{"formula": "W3S5Se", "case": "neutral V_W center (next to 4 S and 2 Se) in a sheet, 27-atom supercell, elemental reference states", "xc": "PET-OMat-S+D3(BJ) (machine-learned potential)", "formation energy [eV]": 5.39}
{"formula": "Bi2O2Se", "sg": "I4/mmm", "case": "neutral Bi vacancy, 25-atom cell, from the pure elements", "xc": "GGA-PBEsol", "remark": "doubtful: it includes the strain energy of another functional's geometry", "formation energy [eV]": 4.47}